Calculated properties

According to rev-vdW-DF2, the reaction Ir(Me-amd)(CO)2* + H* → Ir(CO)2* + HMe-amd* on Al/Ir-terminated IrAl(110) (HMe-amd: N,N'-dimethylacetamidine, Me-amd: N,N'-dimethylacetamidinate) (remark: this method missed its lab check; the saddle is only one stage's, and another may be higher; DFT didn't follow the whole path) has an activation energy relative to the separately adsorbed reactants of 1.05 eV. At the PBE0-D3(BJ)//ωB97X-D3(BJ) level, ion-pair production in the gas phase (e + InH$_2$(NH$_3$) → NH$_3$⁺ + InH$_2$⁻ + e) (remark: not checked against measurements) shows a thermodynamic energy threshold E$_{thr}$ at 0 K of 9.29 eV. At the r2SCAN on r2SCAN+rVV10 geometries level, a (0001)-cut slab of B4 (wurtzite, P63mc) GaN with 4 cationic layers and vacuum on both sides (2×2 cell, with 1 × (N³⁻ added on the positive face and N³⁻ taken off on the negative face) per 35 Å² cell) (remark: not checked against measurements; unsure, as the film's gap is nearly or fully closed in r2SCAN+rVV10; rough, as the bare film leaves this phase) shows a formation energy per surface charge pair, referenced to the bare film (negative values are favorable) of 1.395 eV. At the r2SCAN + harmonic transition-state theory level, oxygen vacancy (V_O) close to the interface between amorphous HfO$_2$ and amorphous SiO$_2$ (1.2 Å into the amorphous HfO2 from interface 1, total charge 0, reaction: the O vacancy + H2 → 2 H on its cations) (remark: one path at one site in one model; the H2 is bound to the site; only H's modes are counted; no tunnelling; not checked against measurements) shows a hydrogen-to-deuterium isotope effect on the forward reaction rate at 125 °C of 2.1, a hydrogen-to-deuterium isotope effect on the forward reaction rate at 400 °C of 1.9, a reverse-rate isotope ratio, H over D, at T = 125 °C of 1.8 and a reverse-rate isotope ratio, H over D, at T = 400 °C of 1.5.